First-principles data

* grain-boundary Ta in bcc Mo, S3 (112)[1-10] symmetric tilt boundary, solute coverage of one atom per 0.73 nm²: PBEsol (remark: only its sign in r2SCAN was checked against measurements) Rice-Wang change in the work of separation per solute atom (negative if embrittling) (solute left where the cleavage finds it) 0.12 eV
* Mn at the symmetric [1-210] tilt grain boundary with (10-12) boundary plane in hcp Ru, solute coverage of one atom per 0.69 nm²: r2SCAN (remark: only its sign was checked against measurements) Rice-Wang change in the work of separation per solute atom (negative if embrittling) (solute left where the cleavage finds it) -0.21 eV, change in the work of separation per area (solute left where the cleavage finds it) -0.05 J/m²
* copper impurity at the CSL Σ3 (111)[1-10] symmetric tilt boundary in face-centred cubic rhodium, solute coverage of one atom per 0.75 nm²: PBEsol (remark: only its sign in r2SCAN was checked against measurements) Rice-Wang change in the work of separation per solute atom (negative if embrittling) (solute at its most stable site on either fracture surface) -0.29 eV
* Cl solute in the Σ19 (331)/[1-10] symmetrical tilt grain boundary of fcc Cu, solute coverage of one atom per 1.11 nm²: PBEsol (remark: only its sign in r2SCAN was checked against measurements) Rice-Wang change in the work of separation per solute atom (negative if embrittling) (solute left where the cleavage finds it) -2.60 eV